Calculated properties

Within PBE0-D3(BJ)//ωB97X-D3(BJ), the gas-phase reaction SiH<sub>2</sub>(N(CH<sub>3</sub>)<sub>2</sub>)(NH<sub>2</sub>) + NH<sub>3</sub> = SiH(N(CH<sub>3</sub>)<sub>2</sub>)(NH<sub>2</sub>)<sub>2</sub> + H<sub>2</sub> is found to have an enthalpy change of the reaction at 298 K of -56.6 kJ mol⁻¹.
Within ωB97M-V//ωB97X-D3(BJ), the gas-phase proton-transfer ligand exchange between CuI and (CH₃)₂NNH₂ forming Cu(CH₃N(CH₃)NH) + HI (remark: this method missed its lab check on transition metals' reaction enthalpies) is found to have an enthalpy change of the reaction at 298 K of 164.3 kJ mol⁻¹, a free enthalpy of reaction Δ<sub>r</sub>G at 100 °C and 1 bar of 167.9 kJ mol⁻¹, a free enthalpy of reaction Δ<sub>r</sub>G at 200 °C and 1 bar of 168.9 kJ mol⁻¹, a free enthalpy of reaction Δ<sub>r</sub>G at 300 °C and 1 bar of 169.7 kJ mol⁻¹ and a free enthalpy of reaction Δ<sub>r</sub>G at 400 °C and 1 bar of 170.5 kJ mol⁻¹.
Within ωB97M-V//ωB97X-D3(BJ), gas-phase ligand exchange between TaH<sub>2</sub>Br<sub>3</sub> and BH<sub>3</sub> to form TaH<sub>3</sub>Br<sub>2</sub> and BH<sub>2</sub>Br (remark: not checked against measurements) is found to have an enthalpy change of the reaction at 298 K of 58.6 kJ mol⁻¹, a free enthalpy of reaction Δ<sub>r</sub>G at 100 °C and 1 bar of 47.9 kJ mol⁻¹, a free enthalpy of reaction Δ<sub>r</sub>G at 200 °C and 1 bar of 44.5 kJ mol⁻¹, a free enthalpy of reaction Δ<sub>r</sub>G at 300 °C and 1 bar of 40.9 kJ mol⁻¹ and a free enthalpy of reaction Δ<sub>r</sub>G at 400 °C and 1 bar of 37.3 kJ mol⁻¹.
the gas-phase addition WOCl4 + HBr → W(OH)BrCl4 was studied in r2SCAN-D4//ωB97X-D3(BJ) (remark: not checked against measurements), where its enthalpy change of the reaction at 298 K equals 19.0 kJ mol⁻¹.
Within PW6B95-D3(BJ)//ωB97X-D3(BJ), the gas-phase protolysis MoCp2Cl2 + HI → MoCp2ClI + HCl (remark: the same calculation in ωB97M-V missed its lab check on transition metals' reaction enthalpies) is found to have an enthalpy change of the reaction at 298 K of -26.0 kJ mol⁻¹.
Within r2SCAN-D4//ωB97X-D3(BJ), the CpRh(C4H6) + PH<sub>3</sub> gas-phase protolysis to Rh(CH<sub>2</sub>CHCHCH<sub>2</sub>)(PH<sub>2</sub>) + CpH (remark: the same calculation in ωB97M-V missed its lab check on transition metals' reaction enthalpies) is found to have an enthalpy change of the reaction at 298 K of 163.1 kJ mol⁻¹.
the gas-phase protolysis Mo((CH3)3CN)2(N(CH3)2)2 + N2H4 → Mo((CH3)3CN)2(N(CH3)2)(NH2NH) + HN(CH3)2 was studied in ωB97M-V//ωB97X-D3(BJ) (remark: this method missed its lab check on transition metals' reaction enthalpies), where its enthalpy change of the reaction at 298 K equals 2.7 kJ mol⁻¹, its free enthalpy of reaction Δ<sub>r</sub>G at 100 °C and 1 bar equals 1.0 kJ mol⁻¹, its free enthalpy of reaction Δ<sub>r</sub>G at 200 °C and 1 bar equals 0.0 kJ mol⁻¹, its free enthalpy of reaction Δ<sub>r</sub>G at 300 °C and 1 bar equals -1.1 kJ mol⁻¹ and its free enthalpy of reaction Δ<sub>r</sub>G at 400 °C and 1 bar equals -2.3 kJ mol⁻¹.
Within PBE0-D3(BJ)//ωB97X-D3(BJ), the reaction of SiF<sub>3</sub>I with HI to form SiF<sub>2</sub>I<sub>2</sub> and HF in the gas phase is found to have an enthalpy change of the reaction at 298 K of 65.0 kJ mol⁻¹.
Within CCSD(T)//ωB97X-D3(BJ), the gas-phase ligand exchange MoOCl3 + Zn(C2H5)2 → MoO(C2H5)Cl2 + Zn(C2H5)Cl (remark: not checked against measurements) is found to have an enthalpy change of the reaction at 298 K of -87.1 kJ mol⁻¹.
Within ωB97M-V//ωB97X-D3(BJ), the gas-phase protolysis Pt(CH2CHCH2)2 + CH3C(O)OH → Pt(CH2CHCH2)(CH3C(O)O) + CH3CHCH2 (remark: this method missed its lab check on transition metals' reaction enthalpies) is found to have an enthalpy change of the reaction at 298 K of -9.8 kJ mol⁻¹, a free enthalpy of reaction Δ<sub>r</sub>G at 100 °C and 1 bar of -15.3 kJ mol⁻¹, a free enthalpy of reaction Δ<sub>r</sub>G at 200 °C and 1 bar of -16.3 kJ mol⁻¹, a free enthalpy of reaction Δ<sub>r</sub>G at 300 °C and 1 bar of -17.2 kJ mol⁻¹ and a free enthalpy of reaction Δ<sub>r</sub>G at 400 °C and 1 bar of -18.0 kJ mol⁻¹.
Within PW6B95-D3(BJ)//ωB97X-D3(BJ), the gas-phase silylation Ti(CH3)Cl3 + SiHCl3 → Ti(SiCl3)Cl3 + CH4 (remark: not checked against measurements) is found to have an enthalpy change of the reaction at 298 K of -10.5 kJ mol⁻¹.
Within PW6B95-D3(BJ)//ωB97X-D3(BJ), gas-phase ligand exchange between GaF<sub>3</sub> and Ga(CH<sub>3</sub>)<sub>3</sub> to form Ga(CH<sub>3</sub>)F<sub>2</sub> and Ga(CH<sub>3</sub>)<sub>2</sub>F (remark: not checked against measurements) is found to have an enthalpy change of the reaction at 298 K of -76.7 kJ mol⁻¹.
Within CCSD(T)//ωB97X-D3(BJ), the gas-phase ligand exchange Sc(C2H5)Cl2 + Zn(C2H5)2 → Sc(C2H5)2Cl + Zn(C2H5)Cl (remark: not checked against measurements) is found to have an enthalpy change of the reaction at 298 K of 64.1 kJ mol⁻¹.
the abstraction CoH(PF<sub>3</sub>)<sub>4</sub>(g) + CH<sub>3</sub>(g) → Co(PF<sub>3</sub>)<sub>4</sub>(g) + CH<sub>4</sub>(g) was studied in PW6B95-D3(BJ)//ωB97X-D3(BJ) (remark: the same calculation in ωB97M-V missed its lab check on transition metals' reaction enthalpies), where its enthalpy change of the reaction at 298 K equals -167.6 kJ mol⁻¹.
Within PW6B95-D3(BJ)//ωB97X-D3(BJ), the reaction of BF<sub>2</sub>CH<sub>3</sub> with HF to form BF<sub>3</sub> and CH<sub>4</sub> in the gas phase is found to have an enthalpy change of the reaction at 298 K of -128.8 kJ mol⁻¹.
the gas-phase protolysis Sn(CH3)4 + HCOOH → Sn(HCOO)(CH3)3 + CH4 was studied in r2SCAN-D4//ωB97X-D3(BJ), where its enthalpy change of the reaction at 298 K equals -102.2 kJ mol⁻¹.
the gas-phase proton-transfer ligand exchange between RuOF₄ and (CH₃)₂NNH₂ forming RuO(CH₃N(CH₃)NH)F₃ + HF was studied in PBE0-D3(BJ)//ωB97X-D3(BJ) (remark: the same calculation in ωB97M-V missed its lab check on transition metals' reaction enthalpies; spin-contaminated), where its enthalpy change of the reaction at 298 K equals -156.2 kJ mol⁻¹.
the formation of BBr<sub>2</sub>SiBrF<sub>2</sub> from BBr<sub>3</sub> and SiF<sub>2</sub> via gas-phase insertion was studied in PW6B95-D3(BJ)//ωB97X-D3(BJ), where its enthalpy change of the reaction at 298 K equals -146.2 kJ mol⁻¹.
the gas-phase proton-transfer ligand exchange between WO₂Cl₂ and (CH₃)₂NNH₂ forming WO₂(CH₃N(CH₃)NH)Cl + HCl was studied in r2SCAN-D4//ωB97X-D3(BJ) (remark: the same calculation in ωB97M-V missed its lab check on transition metals' reaction enthalpies), where its enthalpy change of the reaction at 298 K equals -0.5 kJ mol⁻¹.
the gas-phase protolysis RuCp2 + HBr → RuCpBr + CpH was studied in PBE0-D3(BJ)//ωB97X-D3(BJ) (remark: the same calculation in ωB97M-V missed its lab check on transition metals' reaction enthalpies), where its enthalpy change of the reaction at 298 K equals 178.1 kJ mol⁻¹.
Within CCSD(T)//ωB97X-D3(BJ), gas-phase ligand exchange between Ti(C<sub>2</sub>H<sub>5</sub>)F<sub>3</sub> and Zn(C<sub>2</sub>H<sub>5</sub>)<sub>2</sub> to form Ti(C<sub>2</sub>H<sub>5</sub>)<sub>2</sub>F<sub>2</sub> and Zn(C<sub>2</sub>H<sub>5</sub>)F (remark: not checked against measurements) is found to have an enthalpy change of the reaction at 298 K of 93.1 kJ mol⁻¹.
Within r2SCAN-D4//ωB97X-D3(BJ), the gas-phase protolysis MoCl4 + PH3 → Mo(PH2)Cl3 + HCl (remark: the same calculation in ωB97M-V missed its lab check on transition metals' reaction enthalpies) is found to have an enthalpy change of the reaction at 298 K of 63.7 kJ mol⁻¹.
Within r2SCAN-D4//ωB97X-D3(BJ), the gas-phase reaction Mo(MeCp)(CO)(NO) + Si(OH)3(Si(OH)3) → Mo(Si(OH)3)2(MeCp)(CO)(NO) (second reactant: a molecular model of an oxygen vacancy, which is an Si-Si bond; surface modeled: silica) (remark: not checked against measurements) is found to have an enthalpy change of the reaction at 298 K of -203.4 kJ mol⁻¹.
Within PBE0-D3(BJ)//ωB97X-D3(BJ), the gas-phase ligand exchange Ti(N(CH3)2)2Cl2 + Zn(C2H5)2 → Ti(N(CH3)2)2(C2H5)Cl + Zn(C2H5)Cl (remark: not checked against measurements) is found to have an enthalpy change of the reaction at 298 K of 26.4 kJ mol⁻¹.
gas-phase ligand exchange between SiH<sub>2</sub>ClCH<sub>3</sub> and AlH<sub>3</sub> to form SiH<sub>3</sub>Cl and AlH<sub>2</sub>(CH<sub>3</sub>) was studied in CCSD(T)//ωB97X-D3(BJ) (remark: not checked against measurements), where its enthalpy change of the reaction at 298 K equals 7.2 kJ mol⁻¹.
Within PBE0-D3(BJ)//ωB97X-D3(BJ), the bimolecular oxidative-addition reaction between RuCl₂(CO)₂(g) and N₂H₄(g) producing Ru(NH₂)₂Cl₂(CO)₂(g) (remark: the same calculation in ωB97M-V missed its lab check on transition metals' reaction enthalpies) is found to have an enthalpy change of the reaction at 298 K of -70.5 kJ mol⁻¹.
Within ωB97M-V//ωB97X-D3(BJ), the reaction of BBr<sub>3</sub> with CH<sub>3</sub>CH(CH<sub>3</sub>)OH to form BBr<sub>2</sub>OCH(CH<sub>3</sub>)<sub>2</sub> and HBr in the gas phase is found to have an enthalpy change of the reaction at 298 K of -87.2 kJ mol⁻¹, a free enthalpy of reaction Δ<sub>r</sub>G at 100 °C and 1 bar of -79.1 kJ mol⁻¹, a free enthalpy of reaction Δ<sub>r</sub>G at 200 °C and 1 bar of -76.3 kJ mol⁻¹, a free enthalpy of reaction Δ<sub>r</sub>G at 300 °C and 1 bar of -73.5 kJ mol⁻¹ and a free enthalpy of reaction Δ<sub>r</sub>G at 400 °C and 1 bar of -70.6 kJ mol⁻¹.
RuH<sub>2</sub>(PF<sub>3</sub>)<sub>3</sub> + SiH<sub>2</sub>Cl<sub>2</sub> → RuH<sub>2</sub>(SiH<sub>2</sub>Cl)Cl(PF<sub>3</sub>)<sub>3</sub> (gas phase, oxidative addition) was studied in r2SCAN-D4//ωB97X-D3(BJ) (remark: the same calculation in ωB97M-V missed its lab check on transition metals' reaction enthalpies; an atom bridges the metal and another atom in the product), where its enthalpy change of the reaction at 298 K equals -73.6 kJ mol⁻¹.
Within ωB97M-V//ωB97X-D3(BJ), the gas-phase silylation reaction VCl<sub>4</sub> + SiH<sub>4</sub> → V(SiH<sub>3</sub>)Cl<sub>3</sub> + HCl (remark: not checked against measurements) is found to have an enthalpy change of the reaction at 298 K of 92.5 kJ mol⁻¹, a free enthalpy of reaction Δ<sub>r</sub>G at 100 °C and 1 bar of 84.7 kJ mol⁻¹, a free enthalpy of reaction Δ<sub>r</sub>G at 200 °C and 1 bar of 82.9 kJ mol⁻¹, a free enthalpy of reaction Δ<sub>r</sub>G at 300 °C and 1 bar of 80.9 kJ mol⁻¹ and a free enthalpy of reaction Δ<sub>r</sub>G at 400 °C and 1 bar of 78.9 kJ mol⁻¹.
the reaction of RuH<sub>2</sub>Cl<sub>2</sub> with H<sub>2</sub> to form RuH<sub>3</sub>Cl and HCl in the gas phase was studied in ωB97M-V//ωB97X-D3(BJ) (remark: this method missed its lab check on transition metals' reaction enthalpies; a species has a lower, rearranged form; a species is a high-lying singlet, not what would really form), where its enthalpy change of the reaction at 298 K equals 93.9 kJ mol⁻¹, its free enthalpy of reaction Δ<sub>r</sub>G at 100 °C and 1 bar equals 86.7 kJ mol⁻¹, its free enthalpy of reaction Δ<sub>r</sub>G at 200 °C and 1 bar equals 84.8 kJ mol⁻¹, its free enthalpy of reaction Δ<sub>r</sub>G at 300 °C and 1 bar equals 83.0 kJ mol⁻¹ and its free enthalpy of reaction Δ<sub>r</sub>G at 400 °C and 1 bar equals 81.3 kJ mol⁻¹.
Within CCSD(T)//ωB97X-D3(BJ), the reaction of Al(CH<sub>3</sub>)I<sub>2</sub> with HI to form AlI<sub>3</sub> and CH<sub>4</sub> in the gas phase is found to have an enthalpy change of the reaction at 298 K of -134.1 kJ mol⁻¹.
Within ωB97M-V//ωB97X-D3(BJ), NbI<sub>5</sub> + CH<sub>3</sub>CH(CH<sub>3</sub>)OH → Nb(CH<sub>3</sub>CH(CH<sub>3</sub>)O)I4 + HI (protonolysis, gas phase) (remark: this method missed its lab check on transition metals' reaction enthalpies) is found to have an enthalpy change of the reaction at 298 K of -68.4 kJ mol⁻¹, a free enthalpy of reaction Δ<sub>r</sub>G at 100 °C and 1 bar of -58.3 kJ mol⁻¹, a free enthalpy of reaction Δ<sub>r</sub>G at 200 °C and 1 bar of -55.2 kJ mol⁻¹, a free enthalpy of reaction Δ<sub>r</sub>G at 300 °C and 1 bar of -52.1 kJ mol⁻¹ and a free enthalpy of reaction Δ<sub>r</sub>G at 400 °C and 1 bar of -49.0 kJ mol⁻¹.